DFT results

| Compound | Space group | Functional | Remark | Mixing enthalpy with respect to P-3m1 Na<sub>2</sub>LiRhH<sub>6</sub> and P-3m1 Ag<sub>2</sub>LiRhH<sub>6</sub> [meV/atom] |
|---|---|---|---|---|
| AgH<sub>6</sub>LiNaRh | P3m1 | HSE12s | doubtful: it includes the strain energy of another functional's geometry | 6.441 |